First-principles data

Calculations on Ba2 O5 S1 [No. 140] with r2SCAN yield a formation energy of -2.3 eV per atom. With r2SCAN, we obtain for Ca2NiIrO6 [P21/c] a formation energy of -1.9 eV per atom.